First-principles data

r²SCAN predicts that a neutral V vacancy in Ta2V3Co [R-3m] (24-atom cell, from the pure elements) has a formation energy E_f of 2.7 eV.
LDA predicts that v_Cr (q = 0) in Ta2CrRu [Fm-3m] (32-atom cell, from the pure elements) has a formation energy E_f of 1.7 eV.
r²SCAN gives v_Cu (q = 0) (site 4 of 4) in SrCu3 [C2/m] (36-atom cell, Sr-rich) a formation energy E_f of 0.8 eV.
r²SCAN gives v_Ti (q = 0) in KTiS2 [R3m] (28-atom cell, from the pure elements) a formation energy E_f of 2.9 eV.
PET-MAD-S 1.6+D3(BJ) (machine-learned potential) gives v_Na (q = 0) (8-fold site) in Na2PtTe2 [Cmc2_1] (30-atom cell, from the pure elements) a formation energy E_f of 2.1 eV.
r2SCAN+D3(BJ) predicts that v_Na (q = 0) (site 2 of 2) in Na2BiInSe4 [P2/m] (32-atom cell, from the pure elements) has a formation energy E_f of 3.2 eV.
r2SCAN+D4 gives Cd_P (q = 0) in ordered Cs0.5Rb0.5CdP [P-3m1] (24-atom cell, from the pure elements) (remark: doubtful) a formation energy E_f of 2.3 eV.
r²SCAN predicts that a neutral Sb-on-Hf antisite (15-fold site) in Hf10PtSb5 [C2] (32-atom cell, from the pure elements) has a formation energy E_f of 1.8 eV.
rMS-RPBEl gives a neutral Zr-on-Hf antisite in HfZrMnFe [F-43m] (32-atom cell, from the pure elements) (remark: doubtful: it includes the strain energy of another functional's geometry) a formation energy E_f of 0.3 eV.
GGA-PBEsol predicts that a neutral P vacancy in a sheet of CaPS3 (40-atom cell, from the pure elements) has a formation energy E_f of 3.8 eV.
PET-OMat-S (machine-learned potential) predicts that Ta_i (q = 0) in Ta3TiC2Sn2 [P3m1] (32-atom cell, from the pure elements) has a formation energy E_f of 6.5 eV.
r²SCAN gives v_Nb (q = 0) (next to 4 Nb and 4 W) in Nb5W [Cmmm] (24-atom cell, W-rich) a formation energy E_f of 3.8 eV.
r2SCAN-L predicts that Nb_Mo (q = 0) in TaNb2Mo2Si10 [Fmmm] (45-atom cell, from the pure elements) (remark: doubtful: it includes the strain energy of another functional's geometry) has a formation energy E_f of 0.0 eV.
GGA-PBEsol gives v_F (q = 0) (site 1 of 3) in AgCu4F8 [C2/m] (26-atom cell, from the pure elements) a formation energy E_f of 2.7 eV.
r²SCAN gives Ga_In (q = 0) in ordered In0.5Ga0.5S [P6_3mc] (32-atom cell, from the pure elements) (remark: doubtful: it includes the strain energy of another functional's geometry) a formation energy E_f of -0.3 eV.
r²SCAN gives C_i (q = 0) in MgNi2Al [Fm-3m] (32-atom cell, from the pure elements) a formation energy E_f of 2.2 eV.
LDA predicts that W_Mo (q = 0) (6-fold site) in ordered W2.5Mo2.5Ge3 [P1] (32-atom cell, from the pure elements) (remark: doubtful: it includes the strain energy of another functional's geometry) has a formation energy E_f of 0.4 eV.
r²SCAN predicts that a neutral Zn-on-Ag antisite (site 5 of 5) in Ag12Zn3Sn [P4/mmm] (32-atom cell, from the pure elements) has a formation energy E_f of 0.0 eV.
GGA-PBEsol gives a neutral Pd vacancy (site 2 of 3) in Sr2CaPd4Sb3 [P-4m2] (30-atom cell, from the pure elements) a formation energy E_f of 1.0 eV.
GGA-PBEsol predicts that Fe_Ni (q = 0) in MnFe2Ni [I4/mmm] (36-atom cell, from the pure elements) (remark: doubtful) has a formation energy E_f of 0.2 eV.
HSE predicts that v_Y (q = 0) in MgLa2YCo [P4/mmm] (30-atom cell, from the pure elements) (remark: doubtful: it includes the strain energy of another functional's geometry) has a formation energy E_f of 1.9 eV.
AM05 gives Y_La (q = 0) in LaYAl2 [Fm-3m] (32-atom cell, from the pure elements) (remark: doubtful: it includes the strain energy of another functional's geometry) a formation energy E_f of 0.0 eV.
r2SCAN+SOC gives v_Y (q = 0) in MgY2In9 [P4/mmm] (24-atom cell, from the pure elements) (remark: doubtful: it includes the strain energy of another functional's geometry) a formation energy E_f of 2.3 eV.
PET-MAD-S 1.6 (machine-learned potential) gives v_W (q = 0) (next to 8 Ti and 6 W) in TiW [Pmmn] (32-atom cell, Ti-rich) a formation energy E_f of 4.7 eV.
r2SCAN+rVV10 predicts that v_Cl (q = 0) in Li3ClI2 [Imm2] (30-atom cell, from the pure elements) (remark: doubtful: it includes the strain energy of another functional's geometry) has a formation energy E_f of 5.1 eV.
r²SCAN predicts that v_Pd (q = 0) (12-fold site) in CaYPd8B2 [P-31m] (36-atom cell, from the pure elements) has a formation energy E_f of 1.7 eV.
r²SCAN predicts that a neutral Se interstitial in Sn2SSe2Te [C2/m] (24-atom cell, from the pure elements) has a formation energy E_f of 0.6 eV.
MACE-MPA-0 (machine-learned potential) predicts that Ru_Mo (q = 0) in WMoRuIr [Pmmm] (32-atom cell, from the pure elements) has a formation energy E_f of -0.1 eV.
r2SCAN+SOC gives Ag_Mg (q = 0) in Ba3MgAg2 [P4/mmm] (24-atom cell, from the pure elements) (remark: doubtful) a formation energy E_f of -0.1 eV.
HSE predicts that Cd_Sn (q = 0) (site 2 of 2) in CdSn3Se4 [R-3m] (32-atom cell, from the pure elements) (remark: doubtful: it includes the strain energy of another functional's geometry) has a formation energy E_f of -0.4 eV.
r2SCAN+D3(BJ)+SOC gives Au_Nb (q = 0) in NbAuAl [P-6m2] (36-atom cell, from the pure elements) (remark: doubtful: it includes the strain energy of another functional's geometry) a formation energy E_f of 0.2 eV.
LDA predicts that v_Sn (q = 0) in U3Au3Sn4 [I-43d] (40-atom cell, from the pure elements) (remark: not the ground state) has a formation energy E_f of 2.5 eV.